* VFe3Co in P21/m: r2SCAN DOS at EF 0.48 per eV per atom
* Ti3GaC2 in P63/mmc: r2SCAN DOS at EF 0.28 per eV per atom
* Y₃Pt₂Si₃ in Cmcm, no. 63: r2SCAN DOS at EF 0.25 per eV per atom
* Mg₂CoIrGe₂ in Ibam, no. 72: r2SCAN DOS at EF 0.43 per eV per atom
* SrFeAl9 in P63/mmc: r2SCAN DOS at EF 0.27 per eV per atom
* Mg₂TiRh₄Ga in P4/mmm, no. 123: r2SCAN DOS at EF 0.23 per eV per atom
* SrMg₆Zn₂ in P4/mmm, no. 123: r2SCAN DOS at EF 0.45 per eV per atom
* RbAmPo₂ in R-3m, no. 166: r2SCAN+rVV10 DOS at EF 0.84 per eV per atom